At the r2SCAN+rVV10 level, an isolated Cu adatom on Ni(111) (remark: this method missed its lab check on metal adatoms) shows an E_ads (vs. isolated atom, negative = bound) of -3.356 eV. According to r2SCAN+rVV10, a single Mo adatom on Au(1 ML, pseudomorphic)/W(110) (remark: this method missed its lab check on metal adatoms; the added element's arrangement is assumed) has an E_ads (vs. isolated atom, negative = bound) of -2.747 eV. According to GGA-PBEsol, a single Ru adatom on monolayer MoS2 under 1.5% of biaxial tension (remark: the same calculation in r2SCAN+rVV10 missed its lab check on metal adatoms) has an E_ads (vs. isolated atom, negative = bound) of -3.822 eV. According to RPBE, an isolated Ir adatom on Ta(100) (remark: the same calculation in r2SCAN+rVV10 missed its lab check on metal adatoms) has an E_ads (vs. isolated atom, negative = bound) of -8.188 eV. According to r2SCAN+rVV10, a single Cu adatom on Ir(1 ML, pseudomorphic)/Ru(0001) (remark: this method missed its lab check on metal adatoms; the added element's arrangement is assumed) has an E_ads (vs. isolated atom, negative = bound) of -3.567 eV. According to r2SCAN+rVV10, an isolated Al adatom on Ag(111) (remark: this method missed its lab check on metal adatoms) has an E_ads (vs. isolated atom, negative = bound) of -2.641 eV. At the RPBE level, a single Nb atom adsorbed on a two-monolayer pseudomorphic Nb film on Mo(110) (remark: the same calculation in r2SCAN+rVV10 missed its lab check on metal adatoms; functionals disagree on its spin; the added element's arrangement is assumed) shows an E_ads (vs. isolated atom, negative = bound) of -4.638 eV. According to RPBE, an Ir monomer on bare NiAl(110) (remark: the same calculation in r2SCAN+rVV10 missed its lab check on metal adatoms) has an E_ads (vs. isolated atom, negative = bound) of -4.952 eV. At the GGA-PBEsol level, one Ni atom adsorbed on the Cu(111) slab with an applied equibiaxial tensile strain of 1.5% (remark: the same calculation in r2SCAN+rVV10 missed its lab check on metal adatoms) shows an E_ads (vs. isolated atom, negative = bound) of -3.603 eV. At the rev-vdW-DF2 level, a single Ir adatom on bare TiN(111), ending in Ti (remark: the same calculation in r2SCAN+rVV10 missed its lab check on metal adatoms; the program warned about an electronic state) shows an E_ads (vs. isolated atom, negative = bound) of -8.297 eV. According to GGA-PBEsol, a single Ir adatom on Ir(111) with Cr in a quarter of its top layer (remark: the same calculation in r2SCAN+rVV10 missed its lab check on metal adatoms; the added element's arrangement is assumed) has an E_ads (vs. isolated atom, negative = bound) of -6.867 eV. At the RPBE level, one Ru atom adsorbed on the Co(0001) slab with an applied equibiaxial tensile strain of 1.5% (remark: the same calculation in r2SCAN+rVV10 missed its lab check on metal adatoms) shows an E_ads (vs. isolated atom, negative = bound) of -4.207 eV. At the GGA-PBEsol level, a single Rh adatom on Si(111), with one Cl on each top Si atom (remark: the same calculation in r2SCAN+rVV10 missed its lab check on metal adatoms; the adatom is metastable, as it's lower once it enters or rearranges the surface; it lies within the top layers, so is no ordinary adatom) shows an E_ads (vs. isolated atom, negative = bound) of -5.053 eV. At the r2SCAN+rVV10 level, a single copper adatom supported on monolayer SnS2 in the 1T phase (remark: this method missed its lab check on metal adatoms) shows an E_ads (vs. isolated atom, negative = bound) of -3.172 eV. According to r2SCAN+rVV10, a Ru monomer on bare InP(110) (remark: this method missed its lab check on metal adatoms; the adatom is metastable, as it's lower once it enters or rearranges the surface; it lies within the top layers, so is no ordinary adatom) has an E_ads (vs. isolated atom, negative = bound) of -3.970 eV. According to GGA-PBEsol, a single C atom on pristine α-Al2O3(0001) (remark: not checked against measurements) has an E_ads (vs. isolated atom, negative = bound) of -2.686 eV. According to r2SCAN+rVV10, a single W adatom on bare tetragonal W2N(001), of the β-Mo2N type (remark: this method missed its lab check on metal adatoms; the adatom is metastable, as it's lower once it enters or rearranges the surface; the slab's magnetism may be an artefact; the surface is metastable, as it has a lower form) has an E_ads (vs. isolated atom, negative = bound) of -5.800 eV. According to RPBE, a single Si adatom on bare β-Mo2N(001) (remark: not checked against measurements) has an E_ads (vs. isolated atom, negative = bound) of -4.954 eV.